Simulation summary

formula	symmetry	system	theory	result
Ru2YSiC	Cmcm	-	r2SCAN, intrinsic part, bands filled at 300 K	r²SCAN intrinsic SHC for a spin current polarized along its flow direction 43 ħ/e S/cm; spin Hall conductivity (r2SCAN) 134 ħ/e S/cm
titanium niobium boride TiNbB2	Amm2	double counting: fixed, kelvin: 600	r2SCAN+DMFT at 600 K with a fixed double counting, paramagnetic	theoretical paramagnetic-phase band gap from dynamical mean-field theory 0.0 eV; effective mass enhancement from dynamical mean-field theory 1.10; DMFT-calculated electronic heat capacity coefficient per f.u. 4.1 mJ/(mol K²); largest dynamically screened local magnetic moment along a single axis in the paramagnetic phase (DMFT) 0.10 μB; largest instantaneous local magnetic moment along one axis from DMFT 1.69 μB
intermetallic Sc4CoNi2	R-3m	-	revTPSS	formation enthalpy -0.31 eV atom⁻¹
Hf2La2O7 pyrochlore	-	-	r2SCAN+rVV10	K0 179 GPa
TlGaTe2	I4/mcm	(321) surface	r2SCAN	surface energy σ 0.22 J/m²
alpha-TaBiO4	-	-	HSE06	phonon thermal conductivity along a at 300 K from the BTE with HSE06 force constants 4.36 W m-1 K-1; lattice thermal conductivity along the b axis at 300 K from the Boltzmann transport equation with HSE06 3.34 W m-1 K-1; κL,c (300 K, BTE, HSE06) 3.21 W m-1 K-1; Λ50 at 300 K (phonon BTE, HSE06) 9.2 nm; mean phonon thermal conductivity κph at 300 K for isotopically pure material (Boltzmann transport, HSE06) 3.65 W m-1 K-1; fraction of the scattering of heat-carrying phonons arising from four-phonon (4ph) processes in an HSE06 Boltzmann transport calculation at 300 K 9.8 %
magnesium aluminum sulfide Mg2Al2S5	P-3m1	-	rev-vdW-DF2	mass per unit volume 2.43 g/cc; energy relative to competing phases 33 meV atom⁻¹
Sc2BC2	I4/mmm	-	linear response in r2SCAN	r2SCAN electron-phonon coupling strength 0.31
Mg30CrVO32	P4/mmm	-	r2SCAN+U	K0 166 GPa
intermetallic ErCu4Cd	F-43m	-	r2SCAN	ωp,mid/ωp,max (principal values) 1; planar-surface αs 38 %; visible light transmission (VLT) at 10 nm film thickness 23 %; localised surface plasmon Q factor (−ε1/ε2) for 800 nm light 0.00; optical reflectance for 800 nm light 56 %; ΔR between polarizations at 800 nm 0 points
antifluorite Mg2Si	-	-	phonons at Γ and the response to a field (r2SCAN)	AMSET input static dielectric constant ε0 19.5; effective polar optical phonon energy ħω_po 44 meV
intermetallic Ti3Zn2Ga	Cmmm	-	r2SCAN, from the optical spectrum	Drude plasma frequency 4.04 eV